First-principles data

Calculations on MoAgCl<sub>6</sub> (space group R-3) (uniaxial strain ∥ [1-100]: +2%, transverse dimensions constant) with PET-OMat-S (machine-learned potential) yield an energy relative to the unstrained cell of 0.545 meV/atom and a uniaxial stress, positive in tension of 0.325 GPa. Calculations on VRu3 (space group Pm-3m) with DFT (PBEsol) yield a density of states within about 0.2 eV of the Fermi level of 1.160 states/eV per atom, a mean Fermi velocity of 4.460 10⁵ m/s, a shear modulus (Hill average) of 152.2 GPa, a Young's modulus (Hill average) of 392.1 GPa, an elastic constant C11 of 442.6 GPa and an elastic constant C12 of 240.4 GPa. With r2SCAN meta-GGA, we obtain for TiTe<sub>3</sub>Se (space group Ama2) a volume of 28.4 Å³/atom. With WC, we obtain for Fe8Au (space group Immm) (spins ferromagnetic) a net magnetic moment of 2.18 μB/atom.